DFT results

We ran DFT-r2SCAN on an O atom (bonded to 2 Ga and 1 Zn; to 1 In, 1 Ga and 1 Zn without the defect; 3.45 Å from the defect) at interstitial H (charge -1; as a hydroxyl; nearest metals Ga at 2.4 Å, In at 2.5 Å, In at 2.7 Å, In at 2.9 Å and In at 3.1 Å) in amorphous InGaZnO4 (remark: not checked against measurements; a learned potential made the glass; metals trap two of the electrons, and in HSE06 such forms are almost never as stable as charge +1; includes a lasting rearrangement of the glass; without the cell's charged background, about 0.2 eV higher per unit of positive charge; with the core hole its sign may differ) and found that its initial-state O 1s binding energy relative to the average for oxygen in the defect-free film is 0.55 eV and its O 1s binding energy shift without final-state effects, relative to the same atom in the absence of the defect is 0.55 eV.
We ran DFT-r2SCAN on an O atom (bonded to 3 In and 1 Ga; 2.59 Å from the defect) at an O vacancy holding one H (charge -1; as H on metal; the missing O was bonded to 4 In; nearest metals In at 1.9 Å, In at 2.0 Å, In at 2.3 Å, In at 2.3 Å and Ga at 3.5 Å) in amorphous phase of In-Ga-Zn-O with 3:1:2 cation stoichiometry (remark: not checked against measurements; a learned potential made the glass; metals trap two of the electrons, and in HSE06 such forms are almost never as stable as charge +1; without the cell's charged background, about 0.2 eV higher per unit of positive charge; with the core hole its sign may differ) and found that its initial-state O 1s binding energy relative to the average for oxygen in the defect-free film is 0.49 eV and its O 1s binding energy shift without final-state effects, relative to the same atom in the absence of the defect is -0.12 eV.
When an O atom (bonded to 4 Ga; 3.31 Å from the defect) at an O vacancy (charge 0; the missing O was bonded to 2 Ga and 2 Zn; nearest metals Ga at 1.5 Å, Ga at 1.7 Å, Zn at 2.5 Å, Zn at 2.6 Å and Ga at 3.3 Å) in amorphous Ga-Zn oxide (Ga:Zn = 5:1) is calculated with DFT-r2SCAN (remark: not checked against measurements; a learned potential made the glass; with the core hole its sign may differ), the initial-state O 1s binding energy relative to the average for oxygen in the defect-free film is 0.23 eV and the O 1s binding energy shift without final-state effects, relative to the same atom in the absence of the defect is -0.08 eV.
When an O atom (bonded to 2 In, 1 Ga and 1 Zn; 2.62 Å from the defect) at an O vacancy holding one H (charge -1; as H on metal; the missing O was bonded to 3 In and 1 Zn; nearest metals In at 2.2 Å, In at 2.2 Å, Zn at 2.3 Å, In at 2.3 Å and Ga at 3.2 Å) in amorphous phase of In-Ga-Zn-O with 4:2:3 cation stoichiometry is calculated with DFT-r2SCAN (remark: not checked against measurements; a learned potential made the glass; it may ionize in a larger cell; metals trap two of the electrons, and in HSE06 such forms are almost never as stable as charge +1; without the cell's charged background, about 0.2 eV higher per unit of positive charge; with the core hole its sign may differ), the initial-state O 1s binding energy relative to the average for oxygen in the defect-free film is 0.06 eV and the O 1s binding energy shift without final-state effects, relative to the same atom in the absence of the defect is 0.17 eV.
We ran DFT-r2SCAN on an O atom (bonded to 3 Ga; 2.72 Å from the defect) at interstitial H (charge -1; as H on metal; nearest metals Ga at 1.6 Å, Ga at 2.4 Å, Ga at 2.7 Å, Ga at 2.8 Å and Zn at 3.4 Å) in amorphous phase of In-Ga-Zn-O with 1:2:1 cation stoichiometry (remark: not checked against measurements; a learned potential made the glass; usually not the lowest form at this charge; without the cell's charged background, about 0.2 eV higher per unit of positive charge; with the core hole its sign may differ) and found that its initial-state O 1s binding energy relative to the average for oxygen in the defect-free film is 0.60 eV and its O 1s binding energy shift without final-state effects, relative to the same atom in the absence of the defect is -0.06 eV.
We ran DFT-r2SCAN on an O atom (bonded to 3 Ga; 3.13 Å from the defect) at an O vacancy (charge 0; the missing O was bonded to 1 In and 2 Ga; nearest metals In at 1.5 Å, Ga at 1.8 Å, Ga at 2.5 Å, Ga at 3.4 Å and Ga at 3.7 Å) in amorphous In-Ga oxide (In:Ga = 1:5) (remark: not checked against measurements; a learned potential made the glass; with the core hole its sign may differ) and found that its initial-state O 1s binding energy relative to the average for oxygen in the defect-free film is 0.23 eV and its O 1s binding energy shift without final-state effects, relative to the same atom in the absence of the defect is 0.02 eV.
When an O atom (bonded to 1 In, 1 Ga and 2 Zn; 3.00 Å from the defect) at an O vacancy (charge 0; the missing O was bonded to 1 In, 1 Ga and 1 Zn; nearest metals Zn at 1.5 Å, Ga at 1.7 Å, In at 2.1 Å, Ga at 2.9 Å and Zn at 3.5 Å) in amorphous In-Ga-Zn oxide (In:Ga:Zn = 2:1:1) is calculated with DFT-r2SCAN (remark: not checked against measurements; a learned potential made the glass; with the core hole its sign may differ), the initial-state O 1s binding energy relative to the average for oxygen in the defect-free film is 0.31 eV and the O 1s binding energy shift without final-state effects, relative to the same atom in the absence of the defect is 0.01 eV.
When an O atom (bonded to 2 Ga and 1 Zn; 2.88 Å from the defect) at interstitial H (charge -1; as a hydroxyl; nearest metals Zn at 2.4 Å, Ga at 2.5 Å, Zn at 2.5 Å, Zn at 2.5 Å and Ga at 3.0 Å) in gallium zinc oxide (amorphous, 1 Ga per 2 Zn) is calculated with DFT-r2SCAN (remark: not checked against measurements; a learned potential made the glass; metals trap two of the electrons, and in HSE06 such forms are almost never as stable as charge +1; without the cell's charged background, about 0.2 eV higher per unit of positive charge; with the core hole its sign may differ), the initial-state O 1s binding energy relative to the average for oxygen in the defect-free film is -0.16 eV and the O 1s binding energy shift without final-state effects, relative to the same atom in the absence of the defect is -0.38 eV.